Simulation summary

According to PBE0-D3(BJ)//ωB97X-D3(BJ), the gas-phase dissociative ionization e⁻ + (SiMe2OMe)2O → CH3OSi(CH3)2OSi(CH3)2OCH2⁺ (rearranged) + H + 2 e⁻ (parent molecule: 1,3-dimethoxytetramethyldisiloxane) (remark: not checked against measurements) has a reaction threshold energy from thermochemistry at 0 K of 9.63 eV. At the ωB97M-V//ωB97X-D3(BJ) level, the gas-phase dissociative ionization e⁻ + pyrrolidine → NC4H8 + H⁺ + 2 e⁻ shows a reaction threshold energy from thermochemistry at 0 K of 17.28 eV. According to PBE0-D3(BJ)//ωB97X-D3(BJ), the gas-phase dissociative ionization e⁻ + GeCl(OMe) → GeCl⁺ + OCH3 + 2 e⁻ (remark: not checked against measurements) has a reaction threshold energy from thermochemistry at 0 K of 11.17 eV. According to ωB97M-V//ωB97X-D3(BJ), the gas-phase dissociative ionization e⁻ + Zr(MeCp) → Zr + MeCp⁺ + 2 e⁻ (remark: not checked against measurements; a ground state's spin is unsure; an atom's spin-orbit lowering may be too small) has a reaction threshold energy from thermochemistry at 0 K of 11.88 eV. At the CCSD(T)//ωB97X-D3(BJ) level, the gas-phase dissociative ionization e⁻ + ReO2(NMe2) → ReO2 + NMe2⁺ + 2 e⁻ (remark: not checked against measurements; some of this molecule's thresholds have a large triples correction; a ground state's spin is unsure; the ion is taken intact, though it has a lower isomer) shows a reaction threshold energy from thermochemistry at 0 K of 13.48 eV. At the PBE0-D3(BJ)//ωB97X-D3(BJ) level, the gas-phase dissociative ionization e⁻ + HNEtMe → CH3NHCHCH3⁺ + H + 2 e⁻ (parent molecule: ethylmethylamine) shows a reaction threshold energy from thermochemistry at 0 K of 9.05 eV. According to PBE0-D3(BJ)//ωB97X-D3(BJ), the gas-phase dissociative electron attachment e⁻ + Hnacnac → CH3NC(CH3)CHCCH3⁻ + NHMe (parent molecule: N,N'-dimethyl-2,4-pentanediimine (enamine)) (remark: not checked against measurements) has a reaction threshold energy from thermochemistry at 0 K of 3.32 eV. According to B2GP-PLYP-D3(BJ)//ωB97X-D3(BJ), the gas-phase dissociative electron attachment e⁻ + SiEt3 → SiEt2⁻ + C2H5 (remark: not checked against measurements) has a reaction threshold energy from thermochemistry at 0 K of 2.01 eV. At the r2SCAN-D4//ωB97X-D3(BJ) level, the loss of F⁻ on electron attachment to an isolated CH2=CF molecule to leave neutral CH2C (parent molecule: 1-fluorovinyl radical) (remark: not checked against measurements) shows a reaction threshold energy from thermochemistry at 0 K of 1.01 eV. According to B2GP-PLYP-D3(BJ)//ωB97X-D3(BJ), the gas-phase dissociative electron attachment e⁻ + MoO2(NMe2) → MoO2 + NMe2⁻ (remark: not checked against measurements) has a reaction threshold energy from thermochemistry at 0 K of 3.55 eV. According to CCSD(T)//ωB97X-D3(BJ), the gas-phase dissociative ionization e⁻ + InH3 → InH2⁺ + H + 2 e⁻ (remark: not checked against measurements) has a reaction threshold energy from thermochemistry at 0 K of 9.72 eV. At the CCSD(T)//ωB97X-D3(BJ) level, the reaction W(CO)(PH3)(g) + e⁻ → W(PH3)⁺(g) + CO(g) + 2e⁻ (remark: not checked against measurements; a large triples correction) shows a reaction threshold energy from thermochemistry at 0 K of 7.77 eV. According to B2GP-PLYP-D3(BJ)//ωB97X-D3(BJ), the gas-phase dissociative electron attachment e⁻ + acac → CH3CCHC(O)CH3 + O⁻ (parent molecule: the neutral radical of the acetylacetonato ligand) (remark: not checked against measurements) has a reaction threshold energy from thermochemistry at 0 K of 3.95 eV. According to PBE0-D3(BJ)//ωB97X-D3(BJ), the ionizing collision of an electron with a free MoBr(CO)2 molecule producing Mo(CO)2 + Br⁺ + 2e (remark: not checked against measurements; a ground state's spin is unsure) has a reaction threshold energy from thermochemistry at 0 K of 15.49 eV. At the PBE0-D3(BJ)//ωB97X-D3(BJ) level, the gas-phase ion-pair formation e⁻ + GaMe3(PH3) → GaMe3⁻ + PH3⁺ + e⁻ (remark: not checked against measurements) shows a reaction threshold energy from thermochemistry at 0 K of 10.18 eV. At the B2GP-PLYP-D3(BJ)//ωB97X-D3(BJ) level, the gas-phase ion-pair formation e⁻ + Te(NHMe)2 → Te(NHMe)⁻ + NHMe⁺ (rearranged) + e⁻ (remark: not checked against measurements) shows a reaction threshold energy from thermochemistry at 0 K of 6.46 eV. According to ωB97M-V//ωB97X-D3(BJ), the gas-phase dissociative electron attachment e⁻ + Nb(NtBu)H → Nb(NtBu)⁻ + H (remark: not checked against measurements) has a reaction threshold energy from thermochemistry at 0 K of 1.97 eV. At the r2SCAN-D4//ωB97X-D3(BJ) level, the gas-phase DEA reaction YOF + e⁻ → YO + F⁻ (remark: not checked against measurements) shows a reaction threshold energy from thermochemistry at 0 K of 2.68 eV. At the PBE0-D3(BJ)//ωB97X-D3(BJ) level, the gas-phase dissociative electron attachment e⁻ + HfCp2Cl → HfCp2⁻ + Cl (remark: not checked against measurements) shows a reaction threshold energy from thermochemistry at 0 K of 5.07 eV. At the ωB97M-V//ωB97X-D3(BJ) level, the gas-phase dissociative electron attachment e⁻ + GeCp(OH) → Ge(OH)⁻ + Cp (remark: not checked against measurements) shows a reaction threshold energy from thermochemistry at 0 K of 2.24 eV. At the CCSD(T)//ωB97X-D3(BJ) level, the gas-phase dissociative ionization e⁻ + AlH(NHMe) → AlH⁺ + NHMe + 2 e⁻ (remark: not checked against measurements) shows a reaction threshold energy from thermochemistry at 0 K of 11.05 eV. At the CCSD(T)//ωB97X-D3(BJ) level, the gas-phase dissociative electron attachment e⁻ + ReO2(OMe) → ReO(OMe)⁻ + O (remark: not checked against measurements; some of this molecule's thresholds have a large triples correction) shows a reaction threshold energy from thermochemistry at 0 K of 5.28 eV. According to r2SCAN-D4//ωB97X-D3(BJ), the dipolar dissociation (DD) channel e⁻ + AuF3 → F⁻ + [AuF2]⁺ + e⁻ (gas phase) (remark: not checked against measurements) has a reaction threshold energy from thermochemistry at 0 K of 10.45 eV. At the PBE0-D3(BJ)//ωB97X-D3(BJ) level, the EI fragmentation ZnCl + e⁻ → Cl⁺ + Zn + 2e⁻ in the gas phase (remark: not checked against measurements) shows a reaction threshold energy from thermochemistry at 0 K of 15.19 eV.